First-principles data

1. Al3 Li1 Sb2 Si1 [No. 156], carriers: holes: PBEsol, with HSE06's band energies acoustic-phonon contribution to the hole resistivity, to the nearest 5% 15 %, density of states effective mass m*_d of holes from HSE06 bands 0.38 m₀
2. Be1 Te1 [No. 186]: PBEsol, with HSE06's band energies acoustic-phonon contribution to the hole resistivity, to the nearest 5% 20 %, momentum relaxation time τ_m for holes 160 fs, hole mobility μ_h along the tetragonal, trigonal or hexagonal c axis 360 cm²/Vs, hole mobility along the highest-mobility axis (full matrix elements) 750 cm²/Vs, thermopower magnitude at a hole density of 10¹⁸ cm⁻³ from the same model 340 uV/K, density of states effective mass m*_d of holes from HSE06 bands 0.42 m₀
3. CuBTe2 [I-42d], carriers: holes: PBEsol, with HSE06's band energies acoustic-phonon contribution to the hole resistivity, to the nearest 5% 25 %, density of states effective mass m*_d of holes from HSE06 bands 0.33 m₀
4. Al1 Au2 Ga1 O4 [No. 164], carriers: holes: PBEsol, with HSE06's band energies acoustic-phonon contribution to the hole resistivity, to the nearest 5% 10 %, density of states effective mass m*_d of holes from HSE06 bands 3.49 m₀
5. Si: PBEsol, with HSE06's band energies acoustic-phonon contribution to the hole resistivity, to the nearest 5% 50 %, momentum relaxation time τ_m for holes 130 fs, hole mobility along the highest-mobility axis (full matrix elements) 600 cm²/Vs, thermopower magnitude at a hole density of 10¹⁸ cm⁻³ from the same model 430 uV/K, density of states effective mass m*_d of holes from HSE06 bands 0.86 m₀, hole weighted mobility μ_w (mobility × DOS mass^(3/2)) 480 cm²/Vs
6. Mo1 S4 W1 [No. 187], carriers: holes: PBEsol, with HSE06's band energies acoustic-phonon contribution to the hole resistivity, to the nearest 5% 70 %, density of states effective mass m*_d of holes from HSE06 bands 0.59 m₀